Simulation summary

Sc<sub>4</sub>RhCu<sub>3</sub> (Pmmm, orthorhombic) / r²SCAN / real dielectric function ε<sub>1</sub>(633 nm): -3.5 / Im(ε) at 633 nm: 8.1
ScNi<sub>5</sub>Sb (P4/mmm, tetragonal) / r²SCAN / real dielectric function ε<sub>1</sub>(633 nm): -13 / Im(ε) at 633 nm: 30
ZnGa4 (P-421c) / r²SCAN / real dielectric function ε<sub>1</sub>(633 nm): -46 / Im(ε) at 633 nm: 27
Ni<sub>12</sub>SiB<sub>5</sub> (Immm, orthorhombic) / r²SCAN / real dielectric function ε<sub>1</sub>(633 nm): -6.6 / Im(ε) at 633 nm: 20
TaNiPd6 (I4/mmm) / r²SCAN / real dielectric function ε<sub>1</sub>(633 nm): -9.9 / Im(ε) at 633 nm: 36
Zr<sub>2</sub>SbAs (P6<sub>3</sub>/mmc, hexagonal) / r²SCAN / real dielectric function ε<sub>1</sub>(633 nm): 3.9 / Im(ε) at 633 nm: 17
FeB-type zirconium monosilicide / r²SCAN / real dielectric function ε<sub>1</sub>(633 nm): 0.90 / Im(ε) at 633 nm: 19
BiNbSe<sub>2</sub> (R-3m, rhombohedral) / r²SCAN / real dielectric function ε<sub>1</sub>(633 nm): -5.4 / Im(ε) at 633 nm: 11
Cu<sub>3</sub>Ag (P4/mmm, tetragonal) / r²SCAN / real dielectric function ε<sub>1</sub>(633 nm): -11 / Im(ε) at 633 nm: 6.1
CaAu<sub>6</sub>Zn<sub>6</sub> (P6/mmm, hexagonal) / r²SCAN / real dielectric function ε<sub>1</sub>(633 nm): -20 / Im(ε) at 633 nm: 18
LaPt<sub>4</sub>GaAl<sub>2</sub> (R-3m, rhombohedral) / r²SCAN / real dielectric function ε<sub>1</sub>(633 nm): -10 / Im(ε) at 633 nm: 22
TaRhGa2 (P4/mmm) / r²SCAN / real dielectric function ε<sub>1</sub>(633 nm): -1.6 / Im(ε) at 633 nm: 22
Ru2I3Br3 (Pm) / r2SCAN+rVV10 / real dielectric function ε<sub>1</sub>(633 nm): 8.3 / Im(ε) at 633 nm: 5.3
Zr<sub>4</sub>Ni<sub>2</sub>In<sub>5</sub> (P2/m, monoclinic) / r²SCAN / real dielectric function ε<sub>1</sub>(633 nm): 3.3 / Im(ε) at 633 nm: 22
YPt<sub>2</sub>CuGa (I-4m2, tetragonal) / r²SCAN / real dielectric function ε<sub>1</sub>(633 nm): -6.6 / Im(ε) at 633 nm: 13
ZrNi<sub>2</sub>Al<sub>5</sub> (I4/mmm, tetragonal) / r²SCAN / real dielectric function ε<sub>1</sub>(633 nm): 3.0 / Im(ε) at 633 nm: 20
La<sub>3</sub>Ni<sub>4</sub>Sn<sub>4</sub> (Immm, orthorhombic) / r²SCAN / real dielectric function ε<sub>1</sub>(633 nm): 1.1 / Im(ε) at 633 nm: 11
Zr<sub>3</sub>CuZn<sub>2</sub> (P4/mmm, tetragonal) / r²SCAN / real dielectric function ε<sub>1</sub>(633 nm): 0.89 / Im(ε) at 633 nm: 24
FeNi6Pd (P4/mmm) / r²SCAN / real dielectric function ε<sub>1</sub>(633 nm): -14 / Im(ε) at 633 nm: 27
Y3MgPd4 (P4/mmm) / r²SCAN / real dielectric function ε<sub>1</sub>(633 nm): -8.5 / Im(ε) at 633 nm: 6.2
Sc<sub>5</sub>RhAu<sub>4</sub> (P4/mmm, tetragonal) / r²SCAN / real dielectric function ε<sub>1</sub>(633 nm): -3.4 / Im(ε) at 633 nm: 5.6
Hf<sub>2</sub>SbTe<sub>2</sub> (P2<sub>1</sub>/m, monoclinic) / r2SCAN+rVV10 / real dielectric function ε<sub>1</sub>(633 nm): 7.9 / Im(ε) at 633 nm: 11
Zr9Mo4P (P63/mmc) / r²SCAN / real dielectric function ε<sub>1</sub>(633 nm): 1.9 / Im(ε) at 633 nm: 29
Sr<sub>3</sub>FeTiO<sub>7</sub> (I4mm, tetragonal) / r2SCAN+U / real dielectric function ε<sub>1</sub>(633 nm): 5.0 / Im(ε) at 633 nm: 1.5